Simulation summary

low-density amorphous InGaZnO4 (5.24 g/cm³), O atom (bonded to 1 In and 2 Ga; 2.78 Å from the defect) at an O vacancy holding one H (charge -1; as H on metal; the missing O was bonded to 2 In and 1 Ga; nearest metals Ga at 1.8 Å, In at 2.2 Å, In at 2.5 Å, Ga at 3.2 Å and In at 3.5 Å) / DFT-r2SCAN (remark: not checked against measurements; a learned potential made the glass; metals trap two of the electrons, and in HSE06 such forms are almost never as stable as charge +1; includes a lasting rearrangement of the glass; without the cell's charged background, about 0.2 eV higher per unit of positive charge; with the core hole its sign may differ) / O 1s XPS binding energy shift (initial-state approximation) referenced to the mean of all O sites in the defect-free film: 0.22 eV / change in the atom's initial-state O 1s binding energy on introducing the defect: -0.18 eV